RPBE//rev-vdW-DF2 run on reaction Mo((CH3)3CNH)(NH3)* → Mo((CH3)3CNH)(NH2)* + H* on Mo/N-terminated β-Mo2N(001) (remark: the program warned about an electronic state) finished: activation barrier from the adsorbed reactant = 0.74 eV
B3LYP-D4/C-PCM with no outer waters run on aqueous [Cu(H2P2O7)(H2O)5], octahedral, doublet, ligand bound by 1 phosphoryl O, protonated at phosphoryl O ×2; ligand, in any protonation state: pyrophosphate finished: bond length from Cu to the ligand's phosphoryl O = 1.972 Å, shortest bond length from Cu to water = 2.035 Å, longest bond length from Cu to water = 2.398 Å